Calculations on gaseous La(NCO)3⁺ (doublet, cation of: tris(isocyanato)lanthanum) with ωB97X-D3(BJ) yield a net Hirshfeld charge on the La atom of 1.41 e, a least positive Hirshfeld charge on one isocyanato ligand of -0.29 e, a most positive Hirshfeld charge on one isocyanato ligand of -0.06 e, a Hirshfeld spin population ρ_spin(La) of -0.01, a lowest Hirshfeld spin population on one isocyanato ligand of 0.00 and a highest Hirshfeld spin population on one isocyanato ligand of 0.50.